{"formula": "diamond cubic Si", "sg": "Fd-3m", "case": "N–B defect pair (N_Si–B_Si), lowest-energy configuration for each charge state", "xc": "DD-r2SCAN", "charge-state transition level (0/-1) referenced to the VBM [eV]": 0.86, "pressure derivative of the (0/-1) level position above the valence-band maximum [meV/GPa]": -11, "pressure coefficient of the depth of the (0/-1) charge transition level below the conduction band edge [meV/GPa]": -6}
{"formula": "non-crystalline In–Ga–Zn oxide with [In]:[Ga]:[Zn] = 1:1:2", "case": "Zn atom (bonded to 4 O; 2.53 Å from the defect) at interstitial H (charge -1; as a hydroxyl; nearest metals Ga at 2.3 Å, Zn at 2.4 Å, Zn at 2.5 Å, Zn at 2.5 Å and In at 3.1 Å)", "xc": "r2SCAN", "remark": "not checked against measurements; a learned potential made the glass; it may ionize in a larger cell; metals trap two of the electrons, and in HSE06 such forms are almost never as stable as charge +1; without the cell's charged background, about 0.2 eV higher per unit of positive charge; with the core hole its sign may differ", "Zn 1s binding energy shift in the initial-state approximation, relative to the Zn mean in the pristine film [eV]": 0.93, "initial-state Zn 1s core-level binding energy shift relative to the same atom in the defect-free structure [eV]": 0.37}
{"formula": "GaSb", "sg": "F-43m", "case": "substitutional B solute on the Ga site at a coherent (111) twin boundary, ortho-twin, in the 0 charge state", "xc": "r2SCAN", "remark": "not checked against measurements", "ΔE_seg (site adjacent to the fault plane, nearest position, negative = segregation favored) [eV]": 0.037, "segregation energy at the lowest-energy site near the fault (negative = bound) [eV]": -0.009, "Δγ per 1% of sites (dilute random solution estimate) [mJ/m²]": -0.1}
{"formula": "wurtzite GaN with 12.5% Zn and 4.17% Mo on the cation sublattice", "case": "fully relaxed Ga40Zn6Mo2N48 supercell, one special quasi-random structure", "xc": "r2SCAN", "remark": "not checked against measurements", "static dielectric tensor component ε11 = ε22 at constant strain (3 ∥ c)": 11.29, "ε33^S (static)": 13.39}
{"formula": "neutral O atom interacting with a neutral I atom in vacuum", "case": "lowest-energy spin-unrestricted solution found", "xc": "scalar-relativistic r2SCAN", "total spin squared ⟨S²⟩ at an interatomic distance of 1.1 Å": 0.76, "total spin squared ⟨S²⟩ at an interatomic distance of 1.2 Å": 0.75, "total spin squared ⟨S²⟩ at an interatomic distance of 1.3 Å": 0.75, "total spin squared ⟨S²⟩ at an interatomic distance of 1.4 Å": 0.76, "total spin squared ⟨S²⟩ at an interatomic distance of 1.5 Å": 0.76, "total spin squared ⟨S²⟩ at an interatomic distance of 1.6 Å": 0.76}
{"formula": "SiOCH, modeled as methylated amorphous SiO2 with 2.8 Si-CH3 and 1.4 OH per nm²", "case": "reaction O-H* + Ru(chd)(CO)3 → O-Ru(CO)3(chd·H)* (Ru(chd)(CO)3 = tricarbonyl(1,3-cyclohexadiene)ruthenium) at a full inhibitor layer of butylphosphonic acid (bound by BuPO3H2 + OH* → PC4H10O3* + H2O; 0.7 per nm²), cell footprint 1.45 nm², gas pressure set to 10 Pa", "xc": "transition-state theory on r2SCAN+rVV10", "remark": "not checked against measurements; a higher saddle may lie on the way; an unconfirmed saddle; one patch of a glass that a learned potential made; the slab may have a lower form; with estimated vibrations", "lg(A/s⁻¹) for the forward reaction of the adsorbed reactant, T = 250 °C": 11.5, "log10 of the first-order rate constant for reaction of the adsorbed species, in s⁻¹, at 250 °C": -18.7}
{"formula": "heavily doped GaAs (F-43m) with 1.56% substitution of As by O ([O] = 3.4×10²⁰ cm⁻³)", "case": "periodically doped with neutral impurities, r2SCAN cell parameters from before doping, excluding SOC", "xc": "r2SCAN", "remark": "not checked against measurements", "conduction band velocity renormalization v/v_undoped at the nominal Fermi level for one electron per dopant (corrected for Brillouin-zone folding)": 0.85, "spectral weight retained by the unfolded CB at the energy that one electron per dopant would fill it to [%]": 88, "O-projected weight of the conduction band at the EF expected for one electron per dopant [%]": 2.5, "contribution of the replaced host atom to the conduction band before doping, at the Fermi level for one electron per dopant [%]": 0.6}
{"formula": "Pt_6 on clean ZrN(100)", "case": "unreacted adsorbed state", "xc": "PBEsol", "remark": "the same calculation in r2SCAN+rVV10 missed its lab check; a larger cell may hold a lower, longer shape", "energy of the heaped or upright form less the flat-lying form [eV]": 0.16}
{"formula": "NH3* on O-precovered Ru(0001), 5.9 O nm⁻²", "case": "supercell area of 1.02 nm²", "xc": "rev-vdW-DF2", "Bader charge on the adsorbate (net) [e]": 0.19, "work function change upon adsorption, ΔΦ [eV]": -0.84, "highest adsorbate normal-mode frequency (harmonic approximation) [cm-1]": 3411}
{"formula": "CH3NH2_ads → CH2NH2_ads + H_ads on silicon-terminated tetragonal WSi2(112)", "xc": "RPBE//rev-vdW-DF2", "remark": "not checked against measurements", "ΔE_rxn (species adsorbed separately) [eV]": 0.04}
{"formula": "ordered Ge0.25Si0.75", "sg": "P-4m2", "case": "Hf at the Si position (Hf_Si), ordered alloy, Wyckoff 2g, site coordination 2 Si + 2 Ge, d_avg = 2.38 Å", "xc": "HSE06", "remark": "this method missed its lab check", "single stable charge state of the dopant [e]": 0.00}
{"formula": "halite-type Al0.83Sc0.17N with lanthanum replacing 2.08% of the host cations", "case": "fully relaxed Al39Sc8LaN48 supercell, one special quasi-random structure", "xc": "r2SCAN+rVV10", "Al effective coordination number": 5.8, "average length of bonds to Al [Å]": 2.049, "Sc effective coordination number": 5.8, "average length of bonds to Sc [Å]": 2.148, "La effective coordination number": 5.9, "average length of bonds to La [Å]": 2.290}
{"formula": "Ba", "sg": "Im-3m", "case": "after r2SCAN structural relaxation", "xc": "r2SCAN + spin-orbit coupling + Boltzmann transport with a constant mean free path", "remark": "the same calculation in r2SCAN missed its lab check; the structure isn't fully relaxed", "Hall carrier concentration nH at 295 K (from the magnitude of the mean RH) [×10²² cm⁻³]": 0.965, "Hall mobility per nm of mean free path at 295 K [cm² V⁻¹ s⁻¹]": 2.50}
{"formula": "scandium-doped wurtzite AlN (50% of cation sites)", "case": "stress-free, one Al24Sc24N48 SQS, homogeneous ferroelectric reversal along the path through the layered-hexagonal nonpolar reference", "xc": "r2SCAN", "remark": "not checked against measurements", "polarisation switching barrier [meV per formula unit]": 24.9, "ΔE between final and initial polarization states, E_final − E_initial, with dopants kept on their original sites [meV per formula unit]": 2.4}
{"formula": "ZnMe2 adsorbed on bare β-Ga2O3(010)", "case": "coverage 0.73 per nm², intact", "xc": "ωB97M-V//r2SCAN+rVV10", "remark": "not checked against measurements; the surface is metastable, as it has a lower form; at best metastable, as a reacted form is lower in r2SCAN+rVV10", "Ead (negative values indicate attraction to the surface) [eV]": -2.12}
{"formula": "amorphous InGaZnO4 (cooled at 270 K/ps)", "case": "O atom (neighbours Ga at 1.91 Å (which has 4 O), Ga at 1.91 Å (3 O), Zn at 2.06 Å (4 O), In at 2.39 Å (6 O); 3.64 Å from the defect) at an O vacancy holding one H (charge 0; as H on metal; the missing O was bonded to 1 In, 1 Ga and 2 Zn; nearest metals Ga at 1.8 Å, Zn at 2.1 Å, In at 2.4 Å, Zn at 2.6 Å and Ga at 2.6 Å)", "xc": "HSE06 on r2SCAN geometries", "remark": "not checked against measurements; a learned potential made the glass; this form is never the stable one in HSE06", "isotropic hyperfine interaction constant of the ¹⁷O nucleus [MHz]": -29.1, "¹⁷O hyperfine tensor eigenvalue closest to zero [MHz]": -19.4, "principal ¹⁷O HFCC (middle in magnitude) [MHz]": -19.5, "¹⁷O hyperfine tensor eigenvalue of greatest magnitude [MHz]": -48.5}